| formula | space group | case | functional | result |
|---|---|---|---|---|
| gamma-B | - | vanadium substitutional | the study of a defect (r2SCAN, against HSE06's band edges) | ΔH_f of the defect at E_F = E_VBM + E_g/2 in its most favorable growth limit 3.85 eV |
| β-FeP4 | - | Ni interstitial (Ni_i) | the study of a defect (r2SCAN, against HSE06's band edges) | ΔH_f of the defect at E_F = E_VBM + E_g/2 in its most favorable growth limit 2.14 eV; interstitial formation energy at mid-gap (elemental reference) 1.14 eV |
| ordered In0.5Al0.5P | P-4m2, tetragonal | Ge-on-P substitution (GeP) | the study of a defect (r2SCAN, against HSE06's band edges) | ΔH_f of the defect at E_F = E_VBM + E_g/2 in its most favorable growth limit 0.97 eV |
| GaAlSbAs | R3m, rhombohedral | H interstitial (H_i) | the study of a defect (r2SCAN, against HSE06's band edges) | ΔH_f of the defect at E_F = E_VBM + E_g/2 in its most favorable growth limit 1.48 eV |
| Cs2LiVO4 | Cmc2_1, orthorhombic | H interstitial (H_i) | the study of a defect (r2SCAN, against HSE06's band edges) | ΔH_f of the defect at E_F = E_VBM + E_g/2 in its most favorable growth limit 1.15 eV |
| ordered AlSb0.75As0.25 | P-43m, cubic | Co-on-Al substitution (CoAl) | the study of a defect (r2SCAN+rVV10, against HSE06's band edges) | ΔH_f of the defect at E_F = E_VBM + E_g/2 in its most favorable growth limit 1.84 eV |
| MgCd2ZnSe4 | I-4 | Na on Cd's site | the study of a defect (r2SCAN+rVV10, against HSE06's band edges, with one trapped carrier's self-interaction removed) | ΔH_f of the defect at E_F = E_VBM + E_g/2 in its most favorable growth limit 0.57 eV; E_form (lowest-energy defect site, midgap E_F, growth conditions favouring the defect) 0.57 eV |
| double perovskite Cs2NaYBr6 | - | H interstitial (H_i) | the study of a defect (r2SCAN+rVV10, against HSE06's band edges) | ΔH_f of the defect at E_F = E_VBM + E_g/2 in its most favorable growth limit 2.51 eV |
| CuHg2AlSe4 | I-4, tetragonal | Cl interstitial (Cl_i) | the study of a defect (r2SCAN, against HSE06's band edges) | ΔH_f of the defect at E_F = E_VBM + E_g/2 in its most favorable growth limit 1.90 eV; interstitial formation energy at mid-gap (elemental reference) 0.35 eV |
| K2PtAs2 | Cmcm | interstitial H | the study of a defect (r2SCAN, against HSE06's band edges) | ΔH_f of the defect at E_F = E_VBM + E_g/2 in its most favorable growth limit 1.21 eV |
| Ag3InGa2Se6 | I-4, tetragonal | O interstitial (O_i) | the study of a defect (r2SCAN+rVV10, against HSE06's band edges) | ΔH_f of the defect at E_F = E_VBM + E_g/2 in its most favorable growth limit 1.85 eV; interstitial formation energy at mid-gap (elemental reference) -0.53 eV |
| As16S17 | P1 | Zr on As's site | the study of a defect (r2SCAN+rVV10, against HSE06's band edges) | ΔH_f of the defect at E_F = E_VBM + E_g/2 in its most favorable growth limit 2.16 eV |
| BiTa7O19 | P-6c2, hexagonal | As interstitial (As_i) | the study of a defect (r2SCAN, against HSE06's band edges) | ΔH_f of the defect at E_F = E_VBM + E_g/2 in its most favorable growth limit 0.77 eV; interstitial formation energy at mid-gap (elemental reference) 0.77 eV |
| ordered Hg0.25Cd0.75S | P-43m, cubic | Mg interstitial (Mg_i) | the study of a defect (r2SCAN+rVV10, against HSE06's band edges) | ΔH_f of the defect at E_F = E_VBM + E_g/2 in its most favorable growth limit 1.03 eV; interstitial formation energy at mid-gap (elemental reference) -1.88 eV |
| Cu2CdGeTe3Se | Cm, monoclinic | vanadium-on-Cu substitution | the study of a defect (r2SCAN+rVV10, against HSE06's band edges) | ΔH_f of the defect at E_F = E_VBM + E_g/2 in its most favorable growth limit 1.78 eV |
| triclinic CaSi2O5 | - | F interstitial (F_i) | the study of a defect (r2SCAN, against HSE06's band edges, with one trapped carrier's self-interaction removed) | ΔH_f of the defect at E_F = E_VBM + E_g/2 in its most favorable growth limit 1.73 eV; E_f(F_i) at E_F = E_VBM + E_g/2 with μ_F at its elemental value -1.53 eV |
| ZnAlAsSe | R3m, rhombohedral | Pt-on-Al substitution (PtAl) | the study of a defect (r2SCAN, against HSE06's band edges) | ΔH_f of the defect at E_F = E_VBM + E_g/2 in its most favorable growth limit 3.23 eV |
| TiSn7O16 | Immm, orthorhombic | Mg interstitial (Mg_i) | the study of a defect (r2SCAN, against HSE06's band edges, with one trapped carrier's self-interaction removed) | ΔH_f of the defect at E_F = E_VBM + E_g/2 in its most favorable growth limit -0.23 eV; interstitial formation energy at mid-gap (elemental reference) -3.67 eV |
| Mg2Si | Fm-3m | interstitial K | the study of a defect (r2SCAN, against HSE06's band edges) | ΔH_f of the defect at E_F = E_VBM + E_g/2 in its most favorable growth limit 2.18 eV; interstitial formation energy at mid-gap (elemental reference) 2.18 eV |
| stannite Cu2ZnSnS4 | - | Ag-on-Cu substitution (AgCu) | the study of a defect (r2SCAN, against HSE06's band edges) | ΔH_f of the defect at E_F = E_VBM + E_g/2 in its most favorable growth limit 0.22 eV |
| Cu2CdSiSe4 | Pmn21 | interstitial N | the study of a defect (r2SCAN, against HSE06's band edges) | ΔH_f of the defect at E_F = E_VBM + E_g/2 in its most favorable growth limit 3.98 eV; interstitial formation energy at mid-gap (elemental reference) 2.08 eV |
| zinc-blende AlP | F-43m | interstitial N | the study of a defect (r2SCAN, against HSE06's band edges) | ΔH_f of the defect at E_F = E_VBM + E_g/2 in its most favorable growth limit 3.26 eV; interstitial formation energy at mid-gap (elemental reference) 1.49 eV |
| Mg3CdS4 | P-43m | Au on Mg's site | the study of a defect (r2SCAN, against HSE06's band edges) | ΔH_f of the defect at E_F = E_VBM + E_g/2 in its most favorable growth limit 1.33 eV |
| ordered Sb2Se2.625S0.375 | P-1, triclinic | Na-on-Sb substitution (NaSb) | the study of a defect (r2SCAN+rVV10, against HSE06's band edges) | ΔH_f of the defect at E_F = E_VBM + E_g/2 in its most favorable growth limit 0.21 eV |
| Ca2SnO4 | Pbam, orthorhombic | Co-on-Sn substitution (CoSn) | the study of a defect (r2SCAN, against HSE06's band edges) | ΔH_f of the defect at E_F = E_VBM + E_g/2 in its most favorable growth limit 1.16 eV |
| Sr2OCl2 | Ibam, orthorhombic | vacancy on the Sr sublattice (VSr) | the study of a defect (r2SCAN+rVV10, against HSE06's band edges) | ΔH_f of the defect at E_F = E_VBM + E_g/2 in its most favorable growth limit 1.69 eV |
| Ag2HgSiTe4 | I-42m, tetragonal | Ni-on-Ag substitution (NiAg) | the study of a defect (r2SCAN+rVV10, against HSE06's band edges) | ΔH_f of the defect at E_F = E_VBM + E_g/2 in its most favorable growth limit 0.99 eV |
| Cu2ZnSiSe2S2 | C2 | Ni on Cu's site | the study of a defect (r2SCAN, against HSE06's band edges) | ΔH_f of the defect at E_F = E_VBM + E_g/2 in its most favorable growth limit 1.07 eV |
| ordered CdTe0.75Se0.25 | Pmm2, orthorhombic | Cu-on-Cd substitution (CuCd) | the study of a defect (r2SCAN+rVV10, against HSE06's band edges, with one trapped carrier's self-interaction removed) | ΔH_f of the defect at E_F = E_VBM + E_g/2 in its most favorable growth limit 0.36 eV |
| Cu2CdGeSe2S2 | C2, monoclinic | Cr-on-Ge substitution (CrGe) | the study of a defect (r2SCAN, against HSE06's band edges) | ΔH_f of the defect at E_F = E_VBM + E_g/2 in its most favorable growth limit 1.11 eV |
| CuNbO3 | C2/m, monoclinic | Ni-on-Cu substitution (NiCu) | the study of a defect (r2SCAN, against HSE06's band edges) | ΔH_f of the defect at E_F = E_VBM + E_g/2 in its most favorable growth limit 1.68 eV |
| K2SrTh2Mo6O24 | P-1 | Cu on Sr's site | the study of a defect (r2SCAN, against HSE06's band edges) | ΔH_f of the defect at E_F = E_VBM + E_g/2 in its most favorable growth limit 0.56 eV |